Simulation summary

Q: What does DFT (r2SCAN) give for an O atom (bonded to 3 In and 1 Zn; 3.13 Å from the defect) at an O vacancy (charge +2; the missing O was bonded to 2 In and 2 Zn; nearest metals Zn at 1.9 Å, Zn at 2.3 Å, In at 2.3 Å, In at 3.0 Å and Zn at 3.3 Å) in low-density non-crystalline InGaZnO<sub>4</sub> (mass density 4.75 g/cm³) (remark: not checked against measurements; a learned potential made the glass; the structure isn't a minimum in HSE06; includes a lasting rearrangement of the glass; without the cell's charged background, about 0.2 eV higher per unit of positive charge; with the core hole its sign may differ)?
A: The initial-state O 1s binding-energy shift (relative to its element's mean in the defect-free film) is 0.98 eV and the initial-state O 1s binding-energy shift (relative to the same atom without the defect) is 0.11 eV.